Within r2SCAN+rVV10, Nb5GaSn2(411) [I4/mcm, No. 140] is found to have a work function of 4.2 eV.

Within DFT-r2SCAN, B2 iron rhodium(110) [Pm-3m, No. 221] is found to have a work function of 4.8 eV.

Within DFT-r2SCAN, La6Ir2Cu(0001) [P-31m, No. 162] is found to have a work function of 3.1 eV.

YWN2(112) [Pnma, No. 62] was studied in DFT-r2SCAN, where its work function equals 3.9 eV.

The (010) surface of Zr2NbC3 [Pnma] was studied in DFT-r2SCAN, where its work function equals 3.5 eV.

Within DFT-r2SCAN, TiAg3(100) [Pmmn, No. 59] is found to have a work function of 4.2 eV.

Within DFT-r2SCAN, Ta5W(310) [C2/m, No. 12] is found to have a work function of 4.8 eV.

HfCuSi2(113) [P4/nmm, No. 129] was studied in DFT-r2SCAN, where its work function equals 4.1 eV.

LaCu(211) [Pnma, No. 62] was studied in DFT-r2SCAN, where its work function equals 3.0 eV.

Zr2Zn(112) [I4/mmm, No. 139] was studied in DFT-r2SCAN, where its work function equals 3.8 eV.

The (20-21) surface of BaPd3In2 [P6/mmm] was studied in DFT-r2SCAN, where its work function equals 3.4 eV.

Within DFT-r2SCAN, the (332) surface of CuAl2-type Ta2Ni [I4/mcm] (no spin) is found to have a work function of 4.3 eV.

Ag3(CO3)2(110) [P-1, No. 2] was studied in DFT-r2SCAN, where its work function equals 5.4 eV.

The (10-12) surface of Zr5Sn3N [P63/mcm] was studied in DFT-r2SCAN, where its work function equals 4.0 eV.

BaBiSb(11-1) [P21/m, No. 11] was studied in r2SCAN+rVV10, where its work function equals 3.4 eV.

ZrVW(121) [Imma, No. 74] was studied in DFT-r2SCAN, where its work function equals 3.8 eV.

CsCl-type YCu(221) was studied in r2SCAN+rVV10, where its work function equals 3.1 eV.

The (031) surface of Nb2IrB2 [Pnnm] was studied in DFT-r2SCAN, where its work function equals 4.4 eV.

Within DFT-r2SCAN, the (211) facet of Hf2Si (dihafnium silicide) [I4/mcm, No. 140] is found to have a work function of 4.2 eV.

The (111) surface of Pt2Bi5 [C2/c] was studied in DFT-r2SCAN, where its work function equals 4.1 eV.

ZrTiTe4(001) [P2/m, No. 10] was studied in optB86b-vdW, where its work function equals 5.0 eV.

Ba2SrPd(010) [Pnma, No. 62] was studied in DFT-r2SCAN, where its work function equals 2.4 eV.

DyNiSi2(111) [Cmcm, No. 63] (spin-restricted) was studied in DFT-r2SCAN, where its work function equals 4.2 eV.

Within rev-vdW-DF2, Bi2Te3-type indium sesquitelluride(0001) is found to have a work function of 5.4 eV.